When the (210) face of schafarzikite-type MnSb2O4 (terminated by 2 O (out of SbO2) over Sb (out of SbO2), Sb (out of SbO), O, O (out of SbO) and 2 Mn, from the bulk band edges) is calculated with HSE06, the ionization potential (IP) is 6.28 eV.